Simulation summary

At the ωB97M-V/SMD//B3LYP-D4 level, the aqueous-phase reaction between H3PO4 and GeF3(NH2) forming NH3 and P(O)(OH)2(OGeF3) (pure water as a continuum only, non-dissociated solutes at 1 mol/L) (remark: checked against only a few measurements) shows a Gibbs energy of reaction at 25 °C of 24.1 kJ/mol and an electronic energy of reaction of 17.1 kJ/mol. At the HSE06 hybrid DFT level, a Si vacancy with added 3 H near the interface of pseudomorphic Si0.75Ge0.25 on Si(001) (3.4 angstroms inside the Si0.75Ge0.25 from interface 1) (remark: one site in one model) shows a net spin moment (charge state -1) of 0.00 μB. According to r²SCAN+rVV10, a Ti atom (in Cl3Ti; bonded to 3 Cl, and to 3 O of the surface) of the adsorbed product of the step O-H* + TiCl4 → O-TiCl3* + HCl on β-phase Ga2O3 (010) facet with a hydroxyl layer of 5.8 terminally bound and 5.8 bridge-bonded OH per nm² (surface coverage 0.73 nm⁻²) (remark: the product may have lower forms) has a shortest bond length Ti-Cl of 2.27 Å, a longest bond length Ti-Cl of 2.34 Å, a shortest bond length Ti-O (to the surface) of 1.88 Å, a longest bond length Ti-O (to the surface) of 2.11 Å and a height above the adsorbate-free surface's top heavy atom of 0.1 Å. At the r²SCAN on HSE06 geometries level, the complex formed by antisite C on the Si sublattice and antisite C on the Si sublattice (C_Si–C_Si) in 3C-silicon carbide (3C polytype, charge +1, spin 1/2, about Cs symmetry, nucleus: C with 4 Si at 1.88 to 1.89 Å, 2.93 Å from the atom with the most spin, mean of 2 alike) (remark: in a test radical the isotropic part was over 25% off the all-electron value) shows an isotropic ¹³C hyperfine coupling a of 16.4 MHz and an axial ¹³C hyperfine coupling b (A∥ = a + 2b) of 4.21 MHz.